AM05 run on Mg4PbSe2Te3 in I-4m2, #119 finished: computed direct gap E_g,dir = 1.903 eV
DD-PBE0 run on As2OS2 in C2/m, #12 finished: computed direct gap E_g,dir = 2.025 eV
DD-RSH-CAM run on ilmenite CdSnO3 in R-3, -1% uniaxial strain along [11-20] finished: computed direct gap E_g,dir = 4.100 eV [experiment: unstrained CdSnO3 (ilmenite, R-3): band gap 3.07 eV]
PBEsol+D3(BJ) run on Al2PAs in Pmn21, #31 finished: computed direct gap E_g,dir = 1.526 eV
MS2 run on MgZrO3 in P4mm finished: computed direct gap E_g,dir = 2.954 eV
HSE06 run on SnMgCu2S2Se2 in C2, #5 finished: computed direct gap E_g,dir = 1.239 eV
r²SCANh run on BiSF in P3m1, #156 finished: computed direct gap E_g,dir = 2.302 eV, median of the optical transition energies = 5.398 eV
r²SCAN0 run on silver disilicate in P2/c, #13, +3% uniaxial strain along [010], other dimensions held finished: computed direct gap E_g,dir = 2.719 eV, median of the optical transition energies = 8.707 eV